Calculated properties

formula & case & theory & change in the cell's outward dipole (after the step, with any gaseous product gone, from the surface before the step) [e Å] \\
\hline
β-Si3N4(0001) terminated with 6.0 NH2 and 6.0 NH groups per nm² & reaction N-SiHCl2* + H → N-SiCl2* + H2 (hydrogen abstraction by a radical; following N-H* + SiHCl3 → N-SiHCl2* + HCl; the grafted Si is bonded to one NH of the surface), cell area 1.50 nm² & r2SCAN+rVV10 & -0.05 \\